- PbNb2O6 (C2/c, no. 15): r2SCAN, of the electrons alone, at long wavelengths refraction index 2.390, n_max − n_min 0.235 [experimental value: PbNb2O6 (changbaiite, R3m): refractive index 2.485 (at 589 nm, in the basal plane)]
- Cd(SeCN)2 (P21/c, no. 14): r²SCAN magnetic moment per atom 0.0 Bohr magnetons per atom
- La2NCl (R-3m): GGA-PBEsol product λ⟨ω²⟩ of EPC constant and mean square phonon frequency 77 meV², ωln 16.3 meV
- Y3Pd2Pt4In3 (C2/m), wavelength: 633, thickness: 10: PBEsol, from the optical spectrum ωp,intra 4.34 eV